Computed values

* AgSbO<sub>3</sub>/SrZr<sub>0.5</sub>Ge<sub>0.5</sub>O<sub>3</sub> heterojunction, pseudomorphic on SrTiO<sub>3</sub>(001): a dielectric-dependent hybrid+SOC VBO (AgSbO<sub>3</sub> − SrZr<sub>0.5</sub>Ge<sub>0.5</sub>O<sub>3</sub>) 1.080 eV, theoretical band gap E<sub>g</sub> of AgSbO<sub>3</sub> 0.999 eV, theoretical band gap E<sub>g</sub> of SrZr<sub>0.5</sub>Ge<sub>0.5</sub>O<sub>3</sub> 6.753 eV
* Hf<sub>3</sub>Ge<sub>2</sub> (110) (P4/mbm) on an AlGa<sub>3</sub>N<sub>4</sub> (010) (Cm) [wurtzite (11-20)] substrate: r2SCAN+rVV10 (remark: this method failed a lab check: work of separation) work of interfacial separation 2.63 J m⁻²
* AgAlS<sub>2</sub> (101) (I-42d) on a Ga<sub>2</sub>AsP (100) (P-4m2) [zincblende (110)] substrate: r2SCAN+rVV10 work of interfacial separation 0.75 J m⁻², minimum distance across the interface d<sub>min</sub> 2.39 Å, interface dipole (ID) 0.04 eV
* Nb<sub>2</sub>Se (100) (C2/m) on an InBO<sub>3</sub> (10-11) (R-3c) substrate: r2SCAN+rVV10 minimum distance across the interface d<sub>min</sub> 1.97 Å, interface dipole (ID) 0.19 eV
* Tl (0001)/single-layer WS<sub>2</sub> junction: r2SCAN+rVV10 unrelaxed work of separation W<sub>sep</sub> 0.439 J m⁻², equilibrium interlayer distance d<sub>eq</sub> 3.155 Å, work function Φ of the contact 3.527 eV, E<sub>vac</sub>(with sheet) − E<sub>vac</sub>(without sheet) 0.611 eV
* Td-MoTe<sub>2</sub>/single-layer GeSe junction: r2SCAN+rVV10 unrelaxed work of separation W<sub>sep</sub> 0.325 J m⁻², equilibrium interlayer distance d<sub>eq</sub> 3.289 Å, work function Φ of the contact 4.740 eV, E<sub>vac</sub>(with sheet) − E<sub>vac</sub>(without sheet) 0.050 eV
* Sn (100) on a Ti-terminated Ti<sub>2</sub>AlN (0001) substrate: r2SCAN+rVV10 work of separation (WoS) 3.44 J m⁻², adhesion energy W<sub>ad</sub> (capped at twice the metal's surface energy) 1.19 J m⁻², θ<sub>c</sub> 0 °, interlayer distance at the interface 2.28 Å
* ErMg (111) (Pm-3m) on an OsAs<sub>2</sub> (010) (Pnnm) substrate: r2SCAN+rVV10 (remark: this method failed a lab check: work of separation) work of interfacial separation 3.64 J m⁻²
* Si (001) with a Rh<sub>2</sub>Si overlayer, with Mg segregation: DFT-r2SCAN interfacial energy 0.21 J m⁻²
* GaAs/In0.1875Ga0.8125As0.4375P0.5625 on GaAs(001): HSE06+SOC CBO (In<sub>0.1875</sub>Ga<sub>0.8125</sub>As<sub>0.4375</sub>P<sub>0.5625</sub> − GaAs) 0.130 eV, VBO (GaAs − In<sub>0.1875</sub>Ga<sub>0.8125</sub>As<sub>0.4375</sub>P<sub>0.5625</sub>) 0.216 eV, theoretical band gap E<sub>g</sub> of GaAs 1.304 eV, theoretical band gap E<sub>g</sub> of In<sub>0.1875</sub>Ga<sub>0.8125</sub>As<sub>0.4375</sub>P<sub>0.5625</sub> 1.650 eV
* La (001) on a NiSi<sub>2</sub> (111) substrate: r2SCAN+rVV10 (remark: this method failed its lab check) work of separation (WoS) 3.09 J m⁻², adhesion energy W<sub>ad</sub> (capped at twice the metal's surface energy) 1.68 J m⁻², θ<sub>c</sub> 0 °
* crystalline Be/ZrO<sub>2</sub> interface, with 7 O/nm² at the interface: r2SCAN with HSE06 band edges (remark: a learned potential made the glass; doubtful) p-type SBH 4.355 eV